Q: What does LAK ΔSCF on r2SCAN geometries give for an O atom (of a hydroxyl; neighbours Zn at 2.10 Å (which has 4 O), In at 2.17 Å (5 O), In at 2.65 Å (6 O); H at 0.974 Å; 0.97 Å from the defect) at interstitial H (charge +1; as a hydroxyl; nearest metals Ga at 2.4 Å, Zn at 2.5 Å, In at 2.6 Å, In at 3.1 Å and Zn at 3.1 Å) in InGaZnO4 quenched into the amorphous state at 3 K ps⁻¹ (remark: a learned potential made the glass; without the cell's charged background, about 0.2 eV higher per unit of positive charge)?
A: The O 1s core-level binding energy shift relative to the O average in the defect-free film is 1.67 eV.

Q: What does r2SCAN ΔSCF on HSE06 geometries give for an O atom (bonded to 2 Ga at 1.83 to 2.12 Å and 2 Zn at 2.00 to 2.03 Å; 1.8 Å from the defect's centre; 3.8 Å into the amorphous InGaZnO4 from the interface) at an O vacancy (charge +2; 3.9 Å into the amorphous InGaZnO4 from the interface) in a stack of amorphous Al2O3 on amorphous InGaZnO4 (remark: atoms' shifts narrowly missed their lab check; one small model of the interface; includes a wider rearrangement of the stack; an unsure alignment)?
A: The O 1s chemical shift relative to the same atom in the absence of the defect is 0.35 eV.

Task: estimate the HSE06 ΔSCF on r2SCAN geometries result for an O atom (neighbours Ga at 1.82 Å (which has 4 O), Ga at 1.83 Å (4 O), In at 2.32 Å (5 O); 3.37 Å from the defect) at an O vacancy holding one H (charge +1; as H on metal; the missing O was bonded to 1 In and 2 Ga; nearest metals Ga at 1.9 Å, In at 2.2 Å, Ga at 2.3 Å, Ga at 3.1 Å and Ga at 3.7 Å) in amorphous In-Ga mixed oxide with a molar In-to-Ga ratio of 1:2 (remark: not checked against measurements; a learned potential made the glass; without the cell's charged background, about 0.2 eV higher per unit of positive charge).
Answer: O 1s core-level binding energy shift relative to the O average in the defect-free film 0.12 eV

Task: estimate the PBEsol ΔSCF on HSE06 geometries result for an O atom (bonded to 4 Ga at 1.90 to 2.19 Å; 4.8 Å from the defect's centre; 3.5 Å into the β-Ga2O3 from the interface) at an O vacancy (charge +2; 3.1 Å into the β-Ga2O3 from the interface) in a stack of amorphous-Al2O3/β-Ga2O3(-201) stack (remark: atoms' shifts narrowly missed their lab check; one small model of the interface; the glass has partly ordered).
Answer: O 1s chemical shift relative to the same atom in the absence of the defect 0.51 eV, initial-state part of the defect-induced O 1s BE shift (same atom, with vs. without the defect) 0.73 eV and final-state contribution to the O 1s core-level shift relative to the same atom without the defect -0.22 eV

Q: What does HSE06 ΔSCF on r2SCAN geometries give for H_{i}–Vac_{O} in bixbyite scandium sesquioxide (charge +1, atom: O with 4 Sc at 2.02 to 2.18 Å, 4.2 Å from the defect) (remark: such values missed their lab check; the H fills the vacancy)?
A: The O 1s XPS chemical shift relative to the defect-free host is 0.40 eV.

Q: What does HSE06 ΔSCF on r2SCAN geometries give for an O atom (of a hydroxyl; neighbours In at 2.21 Å (which has 5 O), In at 2.24 Å (6 O), In at 2.25 Å (6 O); H at 0.970 Å; 0.97 Å from the defect) at an O vacancy holding two H (charge +2; as one H on metal and a hydroxyl; the missing O was bonded to 3 In and 1 Ga; nearest metals In at 2.1 Å, Ga at 2.2 Å, In at 2.2 Å, In at 2.5 Å and In at 3.4 Å) in amorphous In-Ga mixed oxide with a molar In-to-Ga ratio of 3:1 (remark: a learned potential made the glass; without the cell's charged background, about 0.2 eV higher per unit of positive charge)?
A: The O 1s core-level binding energy shift relative to the O average in the defect-free film is 2.23 eV.

Q: What does r2SCAN ΔSCF give for the O atom (of those within 4 Å) whose 1s level changes most at an O vacancy holding one H (charge -1; with two electrons trapped on metals) in amorphous Ga-Zn mixed oxide with a molar Ga-to-Zn ratio of 5:1 (remark: not checked against measurements; a learned potential made the glass; without the cell's charged background, about 0.2 eV higher per unit of positive charge; some sites include a lasting rearrangement of the glass)?
A: The mean shift in O 1s core-electron binding energy (ΔCEBE) across 27 sites, measured from the oxygen average in the defect-free film is -0.46 eV, the O 1s core-level binding energy shift relative to the O average in the defect-free film (minimum over 27 sites) is -1.60 eV, the maximum ΔEB(O 1s) over 27 sites, referenced to the mean for O in the defect-free film is 0.43 eV, the O 1s core-level shift (CLS) averaged over the 4 sites with 2 Ga as bonded neighbours and referenced to the mean O binding energy in the defect-free film is -1.16 eV, the mean O 1s binding-energy shift of the 4 sites coordinated by 2 Ga and 1 Zn, referenced to the mean for O in the defect-free film is -0.65 eV and the O 1s core-level shift (CLS) averaged over the 15 sites with 3 Ga as bonded neighbours and referenced to the mean O binding energy in the defect-free film is -0.31 eV.

Task: estimate the HSE06 ΔSCF on r2SCAN geometries result for an O atom (neighbours Ga at 1.92 Å (which has 4 O), In at 2.15 Å (5 O), In at 2.25 Å (6 O), In at 2.34 Å (6 O); 3.96 Å from the defect) at an O vacancy (charge +2; the missing O was bonded to 1 In and 2 Ga; nearest metals Ga at 2.1 Å, In at 2.3 Å, Ga at 2.4 Å, Ga at 3.0 Å and In at 3.5 Å) in amorphous In-Ga oxide (In:Ga = 1:1) (remark: not checked against measurements; a learned potential made the glass; without the cell's charged background, about 0.2 eV higher per unit of positive charge).
Answer: O 1s core-level binding energy shift relative to the O average in the defect-free film 0.20 eV